Computed values

[LAK + Landauer transport] Ag at the (11-22)[1-100] symmetric tilt grain boundary in hcp Ru, substituting for Ru, 4.23 solute atoms per nm² (remark: the same calculation in r2SCAN missed its lab check on pure metals' clean boundaries; may not be converged): added area-specific resistance vs. the undoped boundary = 0.219 fΩ m², areal resistance = 0.613 fΩ m², 1 − T̄ (T̄ = mean electron transmission probability) = 50.8 %, Landauer conductance divided by cross-sectional area = 0.8288 ×10¹⁵ S/m²